crystal, space group, system, method, remark, result, experiment
MgCd2PAs, P3m1, uniaxial [11-20] strain of +2.4%, GGA-PBEsol, without LO-TO splitting, highest-frequency Γ mode without LO–TO splitting 218 cm^-1, -
TaNbCo6, P4/mmm, -, PET-OMat-S (machine-learned potential), -, volume 12.1 Å3/atom, -
SnGe7SSe7, Pm, -, rVV10, without LO-TO splitting, highest-frequency Γ mode without LO–TO splitting 280 cm^-1, -
quartz (silicon(IV) oxide), P3221, -, PBE0@PBE, -, calculated E_gap 8.31 eV, "band gap 9.0 eV (quartz, approximate)"